Calculated properties

formula & symmetry & system & theory & remark & result \\
\hline
trigonal NbS$_{3}$TeW & No. 156 & under biaxial strain of -3% in the (0001) plane, other dimensions fixed & rev-vdW-DF2 & - & electronic DOS in a window of about ±0.2 eV centered on the Fermi energy 0.347 states/eV per atom \\
monoclinic Ag$_{2}$NiSn & No. 6 & under biaxial strain of +2.25% in the (001) plane, other dimensions fixed & PW91 & - & electronic DOS in a window of about ±0.2 eV centered on the Fermi energy 0.513 states/eV per atom; strain-induced change in total energy 11.44 meV atom⁻¹; direction-averaged in-plane stress σ$_{ip}$ (positive for tension) 4.171 GPa \\
NbMoCSi & P3m1 & - & PBE & - & electronic DOS in a window of about ±0.2 eV centered on the Fermi energy 0.702 states/eV per atom; ⟨v$_{F}$⟩ 2.733 10⁵ m/s \\
trigonal S$_{2}$Se$_{2}$TaW & No. 156 & biaxially strained by +0.75% in the (0001) plane & vdW-DF-C09 & doubtful: the average over energy may be far from the value at the Fermi level itself, and can even change the other way & electronic DOS in a window of about ±0.2 eV centered on the Fermi energy 0.447 states/eV per atom \\
SnC5Si2 & P3m1 & - & PW91 & - & electronic DOS in a window of about ±0.2 eV centered on the Fermi energy 0.113 states/eV per atom \\
Zr3MoN4 & Cmmm & at 12 GPa & PBE & - & electronic DOS in a window of about ±0.2 eV centered on the Fermi energy 0.306 states/eV per atom \\
ReMoTe4 & - & sheet & r2SCAN+SOC & - & electronic DOS in a window of about ±0.2 eV centered on the Fermi energy 0.326 states/eV per atom \\
Ge$_{2}$P$_{2}$Te & - & 2D sheet, in-plane ε$_{xx}$ = ε$_{yy}$ = -2.4% & PBEsol & - & electronic DOS in a window of about ±0.2 eV centered on the Fermi energy 0.346 states/eV per atom; strain-induced change in total energy 14.98 meV atom⁻¹; mean normal membrane stress (tension positive) -4.592 N/m \\